gaseous ScCl3(py), name: trichloro(pyridine)scandium | ωB97M-V//ωB97X-D3(BJ) | C 2p share of the extra electron's orbital in the relaxed anion 70 % | N 2p share of the extra electron's orbital in the relaxed anion 20 % | Sc 3d share of the extra electron's orbital in the relaxed anion 5 % | share of the extra electron's orbital in the relaxed anion that lies outside the free atoms' occupied shells 4 % | root-mean-square radius of the extra electron's orbital in the relaxed anion 2.1 Å